Computed values

Calculations on the point defect O_{i} in 4H-silicon carbide in P6_3mc (4H, q = -2, n_def = 1×10²⁰ cm⁻³, T = 300 K, RTA without phonon-carrier scattering) with HSE06 (partly with r2SCAN force constants) + T-matrix and Boltzmann transport (remark: the same calculation in r2SCAN missed its lab check on dopants that give free carriers; the defect's scattering is probably a little low) yield a ν at 50% cumulative κL of 3.8 THz and a phonon mean free path (MFP) at which cumulative κ reaches 50% of the total of 940 nm.